1. C₆H₁₈I₆N₂Pb [P2₁/c, No. 14]: r2SCAN+rVV10 formation enthalpy -0.28 eV atom⁻¹